Computed values

monoclinic ordered Sn₀.₇₅Ge₀.₂₅O₂ (space group C2/m, no. 12) by PBEsol (remark: doubtful: the gap is so narrow that the bands may be inverted) → direction-averaged hole mass m_h (harmonic mean) 1.577 m_0
orthorhombic ordered Hf₀.₂₅Zr₀.₂₅Ti₀.₅O₂ (space group Pmm2, no. 25), +3% [001]/[010] shear strain by PBEsol → direction-averaged hole mass m_h (harmonic mean) 1.752 m_0, strain energy 0.985 meV/atom, σ_shear 0.840 GPa
orthorhombic Sc₂PbHfO₆ (space group Pmn2₁, no. 31) by r2SCAN → direction-averaged hole mass m_h (harmonic mean) 1.808 m_0
monoclinic RbAlPBr (space group Cc, no. 9), ε_biax = +0.5% in the (100) plane by PBEsol (remark: doubtful) → direction-averaged hole mass m_h (harmonic mean) 2.080 m_0
orthorhombic CdHgZnS₃ (space group Imm2, no. 44) by AM05 → direction-averaged hole mass m_h (harmonic mean) 0.244 m_0
tetragonal zircon BiVO₄ (space group I4₁/amd, no. 141) by GLLB-SC → direction-averaged hole mass m_h (harmonic mean) 0.884 m_0
Ca2TiSnO6 (space group P4/mmm) by LAK → direction-averaged hole mass m_h (harmonic mean) 1.162 m_0
orthorhombic SCl (space group Aea2, no. 41) by r2SCAN+rVV10 (remark: doubtful) → direction-averaged hole mass m_h (harmonic mean) 3.805 m_0
monoclinic MgHfO₃ (space group Cm, no. 8) by PBE (remark: doubtful) → direction-averaged hole mass m_h (harmonic mean) 1.331 m_0
rhombohedral NaSbSeTe (space group R3m, no. 160) by PBE (remark: doubtful) → direction-averaged hole mass m_h (harmonic mean) 0.557 m_0
orthorhombic ordered Zr₀.₂₅Ti₀.₇₅O₂ (space group C222, no. 21), under uniaxial strain of -3% in the [001] direction by GFN1-xTB (tight binding) (remark: doubtful) → direction-averaged hole mass m_h (harmonic mean) 3.670 m_0
MgZnO2 (space group P-4m2), -0.8% biaxial strain in the (110) plane by PBE → direction-averaged hole mass m_h (harmonic mean) 0.808 m_0, strain energy 0.598 meV/atom, average in-plane stress (tensile positive) -0.897 GPa
Sn3SiC4 (space group P-43m) by WC → direction-averaged hole mass m_h (harmonic mean) 0.504 m_0
tetragonal ordered BaHf₀.₅Zr₀.₅O₃ (space group P4/mmm, no. 123) by r2SCAN (remark: doubtful) → direction-averaged hole mass m_h (harmonic mean) 1.280 m_0
cubic K₃InCl₆ (space group Fm-3m, no. 225), at a pressure of 1.5 GPa by LDA (remark: doubtful) → direction-averaged hole mass m_h (harmonic mean) 1.670 m_0
rhombohedral InGaO₃ (space group R-3, no. 148), +1.12% [1-100]/[11-20] shear strain by LDA (remark: doubtful) → direction-averaged hole mass m_h (harmonic mean) 1.651 m_0
tetragonal ordered Hf₀.₂₅Ti₀.₂₅Zr₀.₅O₂ (space group I-42m, no. 121), under uniaxial strain of -1.5% in the [001] direction by r2SCAN (remark: doubtful) → direction-averaged hole mass m_h (harmonic mean) 1.674 m_0
rhombohedral ordered AlAs₀.₇₅Sb₀.₂₅ (space group R3m, no. 160) by PBEsol → direction-averaged hole mass m_h (harmonic mean) 0.233 m_0
monoclinic HfSnSi₂O₈ (space group P2, no. 3) by r2SCAN (remark: doubtful) → direction-averaged hole mass m_h (harmonic mean) 2.486 m_0
Pb8S3Se5 (space group Pm), -1.6% biaxial strain in the (001) plane by PBEsol (remark: doubtful: the gap is so narrow that the bands may be inverted) → direction-averaged hole mass m_h (harmonic mean) 0.130 m_0
trigonal ordered AlSe₀.₇₅S₀.₂₅ (space group P3m1, no. 156) by PBE+D3(BJ) → direction-averaged hole mass m_h (harmonic mean) 0.462 m_0, G_Hill 18.82 GPa, Young's modulus E in the Hill approximation 47.12 GPa, elastic modulus C11 96.56 GPa, elastic modulus C12 25.74 GPa
WMoSe4 (space group P-6m2), +1.6% biaxial strain in the (0001) plane by vdW-DF → direction-averaged hole mass m_h (harmonic mean) 0.775 m_0
tetragonal ordered GeS₀.₄Se₀.₂Te₀.₄ (space group I4mm, no. 107) by MS2 → direction-averaged hole mass m_h (harmonic mean) 0.161 m_0
rhombohedral NaBiO₃ (space group R3c, no. 161), initial symmetry R3c by PBEsol (remark: doubtful) → direction-averaged hole mass m_h (harmonic mean) 6.492 m_0